Compound, Space group, System, Theory, Remark, Result
CH2NH(ad) → CHNH(ad) + H(ad) on β-Mo2N(001) (Mo/N-terminated), -, -, RPBE//rev-vdW-DF2, -, activation barrier from the adsorbed reactant 0.42 eV; energy of the transition state relative to the gas-phase reactant -1.07 eV
gas-phase reaction As(NHMe)3 → As(NHMe)2 + NHMe, -, -, ωB97M(2)//PBE0-D3(BJ), not checked against measurements, bond dissociation enthalpy at 298 K 279.2 kJ/mol
monoclinic hafnium dioxide, #14, "point defect N_{i}, spin-polarized, total moment 1 μB at charge state 0 and 0 μB at charge state -1", r²SCAN, this method missed its lab check, transition level above valence band (0/-1) 1.85 eV; transition level below conduction band (0/-1) 2.73 eV
pair of neutral Ga and W atoms in vacuum, -, "lowest state found, referenced to the free atoms", scalar-relativistic PBE0, not checked against measurements, interaction energy (0.8 Å apart) 453.4 eV; interaction energy (0.9 Å apart) 274.1 eV
rhombohedral LaAlO3, R-3c, "N on O's site, in its lowest form at each charge", HSE, "rough, as the host's stress is far from linear; not checked against measurements", "change in formation energy at a hydrostatic volume change of -1.5% (charge -1, Fermi level at the valence band top) 55 meV; change in formation energy at a hydrostatic volume change of +1.5% (charge -1, Fermi level at the valence band top) -54 meV; change in formation energy at +2% biaxial strain in the (001) plane (charge -1, Fermi level at the valence band top) -178 meV; change in formation energy at -1% strain under uniaxial stress along [100] in the most favourable orientation (charge -1, Fermi level at the valence band top) -108 meV; change in formation energy at +1% strain under uniaxial stress along [100] in the most favourable orientation (charge -1, Fermi level at the valence band top) -61 meV"
bare copper(111), -, "dicarbonyl(methylcyclopentadienyl)(nitrosyl)molybdenum adsorbed, 0.88 nm² supercell, gas pressure 10 Pa", transition-state theory on r²SCAN+rVV10, -, "log10 of the equilibrium fractional coverage by the intact molecule, ignoring reactions (250 °C) -2.4"
"V_O filled by two H in amorphous In-Ga-Zn-O, In:Ga:Zn = 5:1:3", -, -, HSE06 (relaxed in HSE06), a learned potential made the glass; not checked against measurements; a larger cell would probably lower r2SCAN's barrier at most sites, "standard deviation over sites of the lowest single-hop barrier (charge 0, from two H on metals to one H on metal and a hydroxyl) 0.41 eV; standard deviation over sites of the lowest single-hop barrier (charge 0, from two H on metals to H2) 0.24 eV"
single Ti atom adsorbed on bare Si(100) in the p(2×2) asymmetric-dimer reconstruction, -, -, transition-state theory on PBEsol with r²SCAN+rVV10's prefactor, the same calculation in r2SCAN+rVV10 missed its lab check on barriers; assumes that the spin changes freely along the path, rate per path of hopping in the easiest direction (25 °C) 3.2e-18 s⁻¹; rate per path of hopping in the easiest direction (100 °C) 4.3e-12 s⁻¹; rate per path of hopping in the easiest direction (250 °C) 4.1e-05 s⁻¹; rate per path of hopping in the easiest direction (400 °C) 0.31 s⁻¹
"La,Ga-codoped polar orthorhombic (Pca2_1) Hf0.5Zr0.5O2 with La on 6.25% and Ga on 6.25% of the cation sites and compensating vacancies on 3.12% of the O sites", -, "σ = 0, single SQS configuration, Hf14Zr14La2Ga2O62", DFT-LDA, not checked against measurements, mean optical permittivity 5.25
amorphous Si2N2O, -, "one H2O molecule, at one cell's bottleneck, in a ring of 6 Si, 3 N and 3 O atoms, centred 1.4 Å from the nearest atom of the undisturbed glass, closest contact H to O 1.47 Å", PBE0-D3(BJ) on r²SCAN+rVV10 geometries, "not checked against measurements; a learned potential made the glass; for the intact gas, which may also react with the glass", "barrier to permeation (highest point of the easiest path through the glass, relative to the free gas) 4.28 eV; barrier to diffusion (highest point of the easiest path through the glass, relative to the lowest site) 4.83 eV"
the reaction Ni(tmeda)* → Ni(CH3N(CH3)CH2CHN(CH3)CH3)* + H* on Al/Ni-terminated NiAl(110), -, tmeda: tetramethylethylenediamine, r²SCAN+rVV10//rev-vdW-DF2, this method puts whole depositions too far uphill, reaction energy (each species adsorbed separately) 0.28 eV
vacuum-separated Hf0.5Zr0.5O2 (001) slab containing 3 cation planes and constructed from the non-centrosymmetric orthorhombic structure (space group Pca2_1), -, "c as the polar axis, Hf and Zr alternating plane by plane, 26 Å² slab cell with 1 × (F replacing O on its negative face plus F⁻ added on its positive face)", r²SCAN+rVV10, not checked against measurements, effective coordination number in cation layer 1 (counted from the polarization's positive face) 5.4; effective coordination number in cation layer 2 (counted from the polarization's positive face) 6.7; effective coordination number in cation layer 3 (counted from the polarization's positive face) 5.7
SiI2CH2CHCH2* → SiICH2CHCH2* + I* step on the Si-terminated IrSi(011) slab (axes b < a < c), -, -, rev-vdW-DF2, the saddle has no imaginary mode on a rigid slab, Si-I distance in the transition state (breaking bond) 2.80 Å; net Bader charge on the adsorbate in the transition state -0.81 e; zero-point correction to the forward barrier -0.01 eV
amorphous In-Zn mixed oxide with a molar In-to-Zn ratio of 1:5, -, H that isn't a hydroxyl's at interstitial H (charge 0; with a neutral H atom or a hole on O), r²SCAN, a learned potential made the glass; such forms are almost never the stable ones; some sites aren't minima in HSE06; some sites ionize in HSE06, isotropic ¹H hyperfine coupling (mean over 10 sites) 607 MHz; isotropic ¹H hyperfine coupling (lowest of 10 sites) 258 MHz; isotropic ¹H hyperfine coupling (highest of 10 sites) 908 MHz; scatter (1σ) of the isotropic ¹H hyperfine coupling (over 10 sites) 185 MHz
"coherent, periodic (111) multilayer of perovskite-phase SrTiO3 and BaTiO3", -, "alternating 1 and 3 cation layers, zero-stress cell, space group R3m, pseudocubic axes a ≤ b ≤ c, single domain, 0 K, constant strain", GGA-PBEsol, "the same calculation in r2SCAN+rVV10 missed its lab check; functionals disagree over twofold along one direction; the cell is polar, so this may be a frozen ferroelectric's response; omits the quantum motion that keeps real SrTiO3 non-polar", lowest principal static permittivity 45.9; middle principal static permittivity 97.8; highest principal static permittivity 98.7
amorphous InGaZnO4 of low density (4.75 g/cm³), -, "Ga atom (bonded to 4 O; 3.44 Å from the defect) at interstitial H (charge -1; as a hydroxyl; nearest metals Zn at 2.5 Å, In at 2.6 Å, Zn at 2.6 Å, In at 3.0 Å and Zn at 3.0 Å)", LAK on r²SCAN geometries, "such values missed their lab check; a learned potential made the glass; it may ionize in a larger cell; metals trap two of the electrons, and in HSE06 such forms are almost never as stable as charge +1", quadrupole coupling C_Q of ⁷¹Ga 21.2 MHz
"O3 adsorbed on Ge(100)-(2×1), with one H on each dimer atom", -, "coverage 0.78 per nm², intact", rev-vdW-DF2//r²SCAN+rVV10, "not checked against measurements; at best metastable, as a reacted form is lower in r2SCAN+rVV10; a bond of the surface opens", adsorption energy (negative if bound) -1.80 eV
the reaction Al(CH3CH(CH2)CH3)2(Me-amd)* → Al(CH3CH(CH2)CH3)(Me-amd)* + CH3CH(CH2)CH3* on Al-terminated θ-CuAl2(001), -, "Me-amd: N,N'-dimethylacetamidinate", r²SCAN+rVV10//rev-vdW-DF2, the same calculation in rev-vdW-DF2 missed its lab check, activation barrier from the adsorbed reactant 0.69 eV; energy of the transition state relative to the gas-phase reactant -1.42 eV
the reaction Al(CH3)2* + MoOF4* → Al(CH3)2F* + MoOF3* on Mo(110), -, -, harmonic transition-state theory on RPBE//rev-vdW-DF2, "a pose with a barely broken bond is lower; only an estimate, as no saddle converged", "log10 of the backward rate constant in s⁻¹ (300 °C, per site at unit coverages) -0.5"
"Al,Y-codoped polar orthorhombic (Pca2_1) HfO2 with Al on 6.25% and Y on 6.25% of the cation sites and compensating vacancies on 3.12% of the O sites", -, "σ = 0, single SQS configuration, Hf28Al2Y2O62", r²SCAN+rVV10, "not checked against measurements; the polar phase is strongly distorted; uncertain, as one strain is very soft", Hill bulk modulus 188 GPa; Hill shear modulus 60 GPa
alpha-quartz silicon(IV) oxide, #154, "point defect K_{i}, net magnetization 1 μB (q = 0), 0 μB (q = -1), metastable geometry for q = 0", DD-r²SCAN, "one charge is never the lowest (negative U); such barriers missed their lab check, and real ones can be far lower", classical capture barrier from the configuration-coordinate curves (electron capture at charge 0) 0.39 eV; Marcus capture barrier (electron capture at charge 0) 0.06 eV
gaseous LaO, -, name: lanthanum monoxide, binary-encounter-Bethe (BEB) theory on Hartree-Fock orbitals with an ωB97M-V threshold, not checked against measurements; Hartree-Fock's electronic state may differ from DFT's, total electron-impact ionization cross section at 8 eV 1.95 Å²; total electron-impact ionization cross section at 10 eV 2.89 Å²; total electron-impact ionization cross section at 12 eV 3.74 Å²; total electron-impact ionization cross section at 15 eV 4.98 Å²; total electron-impact ionization cross section at 20 eV 6.27 Å²; total electron-impact ionization cross section at 30 eV 7.44 Å²
hexafluoroacetylacetone (enol) adsorbed on bare AlN(10-10), -, "not dissociated, surface concentration 1.08E14 cm-2", HSE06-D3//r²SCAN+rVV10, "not checked against measurements; at best metastable, as a reacted form is lower in r2SCAN+rVV10", adsorption energy (negative if bound) -3.51 eV
amorphous WO3 with 4.1 OH/nm² (model of the native oxide on W), -, "reaction O-H* + Ru(acac)3 → O-Ru(acac)2* + Hacac (Ru(acac)3 = tris(acetylacetonato)ruthenium), 1.46 nm² supercell, gas pressure 10 Pa", transition-state theory on HSE06-D3(BJ)//r²SCAN+rVV10, r2SCAN+rVV10 missed its lab check on sticking probabilities; a higher saddle may lie on the way; an unconfirmed saddle; one patch of a glass that a learned potential made, Arrhenius activation energy of the reaction from the adsorbed state (250 °C) 0.55 eV; log10 of the rate constant of the reaction from the adsorbed state in s⁻¹ (250 °C) 6.9; log10 of the reaction probability per collision (250 °C) -0.2
the gas-phase abstraction RhH(CO)4 + H → Rh(CO)4 + H2, -, -, PBE0-D3(BJ)//ωB97X-D3(BJ), the same calculation in ωB97M-V missed its lab check on activation energies, "activation enthalpy at 298 K (from separated reactants, doublet path) -4.8 kJ/mol"
gaseous MoO(NH2)(OH)I2, -, -, ωB97X-D3(BJ), -, dipole moment 2.36 D
ZrF3(CO) + F⁺ + 2e⁻ channel in the electron ionization of gas-phase ZrF4(CO), -, -, r²SCAN-D4//ωB97X-D3(BJ), not checked against measurements, thermochemical threshold energy at 0 K 23.72 eV
m-Hf0.5Zr0.5O2 (P21/c), -, "film constrained in plane to the (001) net of the polar phase, biaxially strained by 0%, own lowest-energy orientation, alloy modeled by one Hf16Zr16O64 SQS", r²SCAN+rVV10, -, mean Born effective charge of Hf 5.18 e; mean Born effective charge of Zr 5.26 e; mean Born effective charge of O -2.61 e
bare tungsten(110), -, "reaction Ru(EtCp)2 → C14H17Ru* + H* (by C-H scission; Ru(EtCp)2 = bis(ethylcyclopentadienyl)ruthenium) at a full inhibitor layer of bis(dimethylamino)dimethylsilane (bound by SiMe2(NMe2)2 → SiC4H12N* + C2H6N*; 1.3 per nm²), 1.48 nm² periodic slab model", rev-vdW-DF2//r²SCAN+rVV10, "not checked against measurements; an unconfirmed saddle; the inhibitors move aside, over an unknown barrier", "transition-state energy (relative to the separated reactants) 0.90 eV; activation barrier (from the adsorbed state) 1.53 eV; shift of the transition-state energy by the inhibitor (inhibited less uninhibited surface, each at its best site) 4.35 eV"
uncharged aqueous species [MoF5(H2O)], -, S = 1/2 state in an octahedral environment, ωB97M-V/SMD//B3LYP-D4 with no outer waters, -, HOMO energy -10.287 eV; LUMO energy (may be a diffuse state) -2.195 eV; continuum solvation energy -82.9 kJ/mol; dipole moment 8.94 D
4H-carborundum, #186, "point defect I_{C}, polytype 4H, site C_h, q = +3, N_def = 1E20 cm^-3, carrier scattering excluded", r²SCAN + T-matrix and Boltzmann transport, this method missed its lab check on dopants that give free carriers; the defect's scattering is probably a little low, mean phonon-defect scattering rate (2 THz) 2.2 ns⁻¹; mean phonon-defect scattering rate (3 THz) 30 ns⁻¹; mean phonon-defect scattering rate (4 THz) 740 ns⁻¹; mean phonon-defect scattering rate (6 THz) 79 ns⁻¹; mean phonon-defect scattering rate (8 THz) 120 ns⁻¹; mean phonon-defect scattering rate (12 THz) 140 ns⁻¹
DB_Si (back-bonded to 1 Ge + 1 O + 1 Si) in the near-interface region of SiO2/Si0.5Ge0.5(001) with Si0.5Ge0.5 strained in plane to Si, -, "0.7 Å into the Si0.5Ge0.5 from interface 2, total charge 0, reaction: Si• + H2 → Si-H + H", r²SCAN+rVV10 + transition-state theory with a kT/h prefactor, "one path at one site in one model; the released atom ends up bonded, not free; the same calculation in HSE06 missed its lab check", log10 of the zero-point-corrected forward rate per second (at 125 °C) 9.4; log10 of the zero-point-corrected forward rate per second (at 400 °C) 11.1